- dried amorphous SiO2, with strained, exposed Si and 1.4 free OH per nm², reaction SiCl4 → SiCl3* + Cl* (opening one of the surface's Si-O bonds), 1.45 nm² cell, gas at 10 Pa: transition-state theory on optB88-vdW//r2SCAN+rVV10 (remark: r2SCAN+rVV10 missed its lab check on sticking probabilities; one patch of a glass that a learned potential made; the slab has a lower form) activation energy of the reaction from the adsorbed state, from the local Arrhenius slope at 250 °C 0.76 eV, lg(k/s⁻¹) for the reaction starting from the adsorbed state, 250 °C 4.5, log10 of the rate constant of the reverse reaction in s⁻¹ at 250 °C -1.5, log10 of the gross forward rate per site in s⁻¹ at 250 °C, not corrected for the reverse reaction -1.2